Calculated properties

When W8Ge2GaSi13 (Cm) (intermediate defect pair) is calculated with r²SCAN, the electronic DOS in a window of about ±0.4 eV centered on the Fermi energy is 0.190 states/eV per atom.
We ran HSE on a neutral Na vacancy (site 1 of 2) in Na2TlBiI6 (R3) (30-atom cell, from the pure elements) (remark: doubtful: it includes the strain energy of another functional's geometry) and found that its defect formation enthalpy ΔH_f is 3.60 eV.
We ran GGA-PBEsol on Fe4RuCoAl6 (Cmmm) and found that its average volume per atom is 11.8 A^3/atom.
When a neutral lead-on-gallium antisite defect (site 1 of 2) in Ga2PbBr6 (R3) (36-atom host supercell, chemical potentials taken from the elemental phases) is calculated with HSE06+D3(BJ) (remark: doubtful: it includes the strain energy of another functional's geometry), the defect formation enthalpy ΔH_f is 0.88 eV.
We ran r²SCAN+rVV10 on the (100) surface of Ir3Rh (I4/mmm) (5.7 Å thick film) and found that its computed E_g is 0.00 eV.
We ran r²SCAN+D3(BJ) on the (100) surface of scandium aluminate perovskite (10.4 Å thick film) and found that its surface energy σ is 2.12 J m⁻².
When a slab model of the (100) surface of TaWMo (thickness ≈ 13 Å, Ti substituted for the outermost Mo) is calculated with HSE, the computed E_g is 0.00 eV.
When the (10-10) surface of Y6FeSn2 (P-62m) (13.9 Å film) is calculated with vdW-DF2, the magnetization M is 0.02 Bohr magnetons per atom.
We ran v2-sregTM on the (100) surface of Ti2In5 (P4/mbm) (14.9 Å thick film) and found that its electronic DOS in a window of about ±0.2 eV centered on the Fermi energy is 0.896 states/eV per atom.
We ran rev-vdW-DF2 on AlInSi2S6 (P312) and found that its electron effective mass is 0.22 m_0.
We ran DFT-LDA on zirconium replacing yttrium (3-fold site) in Y2PTe (R3m) (1 out of 14) (remark: doubtful: it includes the strain energy of another functional's geometry) and found that its substitutional energy is 0.81 eV.
We ran r²SCAN on zinc replacing titanium in LT-TiPtGe (1 out of 8) and found that its computed widest gap in the density of states around E_F is 0.814 eV and its computed gap between the highest occupied and lowest unoccupied levels is 0.000 eV.